First-principles data

compound	symmetry	system	theory	remark	result	measured
Ba2TiSe4	I4/mmm	-	PBEsol	-	lowest optical-branch frequency at the BZ center (negative for an imaginary mode) -44.29 1/cm	-
K3Au3As2	R-3m	neutral vacancy on the K sublattice (18-fold site), 32-atom simulation cell	HSE06	-	theoretical largest energy gap near the Fermi level 1.552 eV; theoretical gap between the highest occupied and lowest unoccupied levels 0.000 eV	-
In4Al3PAs6	R3m	Hg on the In site (site 1 of 4), 1 out of 12	r2SCAN	-	length of lattice vector a 4.150 Å; c lattice constant 71.93 Å; doped-site bond distance d_avg, averaged over the 4 nearest neighbours 2.611 Å; relative variation of the volume per atom -0.164 %	-
Ba2MgCu3Sb4	C222	Au on the Cu site (4-fold site), 1 out of 9	PBEsol	-	DOS within ~0.4 eV of E_F 0.169 states/eV per atom	-
CaCu4P2	R-3m	Si on the P site, 1 out of 8	rVV10	-	DOS within ~0.4 eV of E_F 0.234 states/eV per atom	-
TiNb5Mo6	Immm	neutral Ti on the Mo site (next to 7 Nb and 1 Ti), pure-element reservoirs, 24-atom supercell	PBEsol	-	formation energy E_f 0.17 eV	-
CsO3Br(11-20) surface	R3m	film thickness 12.9 Å	HSE06	-	average distance from each atom to its closest neighbor 1.946 Å; film thickness t from the outermost nuclear positions 11.96 Å; minimum interatomic distance 1.639 Å	-
W2MoSi5C8	R3m	N on the C site (site 7 of 8), doped with 3.12% nitrogen	r2SCAN	-	length of lattice vector a 3.091 Å; c lattice constant 65.31 Å; doped-site bond distance d_avg, averaged over the 4 nearest neighbours 1.982 Å; relative variation of the volume per atom -0.372 %	-
IrRhIn2(110) surface	Fm-3m	film thickness 4.5 Å	HSE06	-	electron work function 4.58 eV	-
diindium trisulfide	R-3c	Cu on the In site, 1 out of 12	LDA	doubtful: it includes the strain energy of another functional's geometry	substitution energy 2.50 eV	-
AuCu2	P63/mmc	neutral Cu vacancy (12-fold site), 36-atom cell	r²SCAN+SOC	-	DOS within ~0.4 eV of E_F 0.304 states/eV per atom	-
Ti7Nb3(110) surface	C2/m	film thickness 13.0 Å	BEEF-vdW	-	DOS within ~0.2 eV of E_F 1.526 states/eV per atom	-
Ni2MoGe3(010) surface	Pmc2_1	film thickness 8.8 Å	r2SCAN	-	average distance from each atom to its closest neighbor 2.362 Å; film thickness t from the outermost nuclear positions 7.428 Å; minimum interatomic distance 2.309 Å	-
ScCo2(10-10) surface	P6_3/mmc	film thickness 4.1 Å	PBEsol	-	theoretical band gap E_g 0.00 eV	bulk ScCo2 (MgCu2 type, Fd-3m): band gap = 0 eV (a metal, no gap)
Ga7N2P3As2	P1	S on the N site (site 2 of 2), 1 out of 4	SevenNet-0 (machine-learned potential)	-	substitution energy -1.41 eV	-
ScZrSi(100) surface	P4/nmm	film thickness 12.0 Å	r²SCAN+rVV10	-	theoretical band gap E_g 0.00 eV	-
TaNbWRu(110) surface	F-43m	film thickness 9.0 Å	r2SCAN	-	surface formation energy 2.97 J/m²	-
InGaNSb	Pmn2_1	-	HSE06	-	DOS within ~0.4 eV of E_F 0.126 states/eV per atom	-
MgBeSe2(010) surface	Cm	film thickness 9.6 Å	HSE06	-	surface formation energy 0.40 J/m²	-
SnPt2S2Se4	C2/m	-	rVV10	doubtful: the average over energy may be far from the value at the Fermi level itself, and can even change the other way	DOS within ~0.4 eV of E_F 0.165 states/eV per atom	-
Lu2CCl2	R-3m	-	HSE06+D3	-	volume per atom 20.7 Å³/atom	-
Rb2CdF4	I4/mmm	(001) surface, 6.9 Å film	PBEsol+D3	-	surface formation energy 0.34 J/m²	-
Zn3Ta2O8	C2/c	Co on the Zn site (site 1 of 2), 1 out of 6	r2SCAN	-	length of lattice vector a 8.889 Å; unit-cell parameter b 8.450 Å; c lattice constant 9.495 Å; doped-site bond distance d_avg, averaged over the 4 nearest neighbours 1.955 Å; relative variation of the volume per atom -0.131 %	-
BaFeCoP2	I-4m2	neutral vacancy on the Co sublattice, pure-element reservoirs, 25-atom supercell	HSE06	doubtful: it includes the strain energy of another functional's geometry	formation energy E_f 1.62 eV	-